formula & symmetry & system & theory & remark & surface energy γ [J/m^2] \\
\hline
Nd$_5$Ta$_2$O$_{12}$ & C2/m & (11$\bar{1}$) facet & DFT (r2SCAN) & - & 1.11 \\
YZrRu$_2$ & P4/mmm & (211) facet & DFT (r2SCAN) & - & 2.15 \\
Ag$_2$CdGeTe$_3$Se & Cm & (001) facet & DFT (r2SCAN) & - & 0.23 \\
CaSbO$_3$ & R3 & (10$\bar{1}$1) facet & DFT (r2SCAN) & - & 0.65 \\
edgarbaileyite (Hg$_6$Si$_2$O$_7$) & - & (10$\bar{1}$) facet & r2SCAN+rVV10 & - & 0.62 \\
Ba3SeO6 & C2/m & (31-1) surface & DFT (r2SCAN) & - & 0.64 \\
Hf2Rh3In2 & R3m & (11-20) surface & DFT (r2SCAN) & - & 1.67 \\
TaV$_2$C$_2$ & R$\bar{3}$m & (0001) facet & DFT (LDA) & - & 2.53 \\
Ca$_3$CuAg & Pmc2$_1$ & (011) facet & r2SCAN+rVV10 & - & 0.79 \\
Ba$_{17}$Cr$_{12}$SnS$_{36}$ & P1 & (10$\bar{1}$) facet & DFT (r2SCAN) & may be polar & 0.62 \\
Sc$_2$OsRh & Fm$\bar{3}$m & (331) facet & DFT-PBEsol & - & 2.30 \\
BaSm$_2$FeS$_5$ & I4/mcm & (001) facet & DFT (r2SCAN) & - & 0.71 \\
Mg24Zn4Ni3SnO32 & I4/mmm & (001) surface & DFT (r2SCAN) & may be polar & 0.76 \\
Ba$_2$TaN$_3$ & C2/c & (010) facet & r2SCAN+rVV10 & - & 0.67 \\
ThAuAl2 & Cmcm & (010) surface & DFT (r2SCAN) & - & 1.65 \\
Hf$_2$Zn & I4/mmm & (116) facet & DFT (r2SCAN) & - & 2.08 \\